{"formula": "CuAu-ordered Ga2PAs", "sg": "P-4m2", "xc": "GGA-PBE", "crystal density [g/cm^3]": 4.580, "average nearest-neighbor distance [Å]": 2.421, "lattice parameter a [Å]": 3.977, "cell length c [Å]": 5.624, "average nearest-neighbor distance at the 4-coordinate Ga site [Å]": 2.436}
{"formula": "ThTiB4", "sg": "Cmmm", "xc": "r²SCAN", "crystal density [g/cm^3]": 7.826, "average nearest-neighbor distance [Å]": 2.073, "lattice parameter a [Å]": 7.594, "b-axis lattice constant [Å]": 9.727, "cell length c [Å]": 3.713, "average nearest-neighbor distance at the 11-coordinate Ti site [Å]": 2.437}
{"formula": "Ba2ZrSi2O8", "sg": "P4bm", "case": "+3% (001) biaxial strain", "xc": "GGA-PBE", "theoretical energy band gap [eV]": 4.2}
{"formula": "Mo6NiRh", "sg": "Pm-3", "case": "+2% (110) biaxial strain", "xc": "PET-OMAD-S (machine-learned potential)", "total energy per atom referenced to zero strain [meV atom⁻¹]": 12.85, "mean in-plane normal stress in the tension-positive convention [GPa]": 6.931}
{"formula": "W3NbS7Se", "sg": "P3m1", "xc": "PBE+D3(BJ)", "theoretical energy band gap [eV]": 0.0}
{"formula": "Mn2SeTe", "case": "free-standing 2D crystal", "xc": "AM05", "remark": "not the ground state; doubtful", "electron work function [eV]": 4.4}
{"formula": "VSnS4", "sg": "P-3m1", "case": "+2% uniaxial strain along [1-100]", "xc": "PBE+D3(BJ)", "density of electronic states g(E) within roughly 0.2 eV on either side of the Fermi level [states/eV per atom]": 0.342, "spin polarization ratio near the Fermi energy [%]": 88.15, "maximum atom-resolved spin moment [μB]": 1.140, "total energy per atom referenced to zero strain [meV atom⁻¹]": 2.868, "axial stress under uniaxial loading (tensile positive) [GPa]": 2.228}
{"formula": "Ir2Co3Ni", "sg": "C2/m", "case": "uniaxial [001] strain of +1.2%", "xc": "SevenNet-0 (machine-learned potential)", "total energy per atom referenced to zero strain [meV atom⁻¹]": 0.971, "axial stress under uniaxial loading (tensile positive) [GPa]": 2.078}
{"formula": "LiMg2Co3O8", "sg": "R3m", "xc": "SevenNet-0 (machine-learned potential)", "softest optical mode frequency at q = 0 (negative if unstable) [cm⁻¹]": 131.5}
{"formula": "CoAg", "sg": "P63/mmc", "xc": "LDA", "volume per atom [Å³ per atom]": 13}
{"formula": "double perovskite La2CrFeO6", "sg": "R-3", "case": "uniaxial [0001] strain of -3%", "xc": "WC", "remark": "not the ground state", "magnetic moment per atom [μB per atom]": 0.8}
{"formula": "lautite (CuAsS)", "case": "+2% (001) biaxial strain", "xc": "r²SCAN", "maximum first-shell bond length around copper [Å]": 2.395, "strain along the (001) plane normal [%]": -2.256}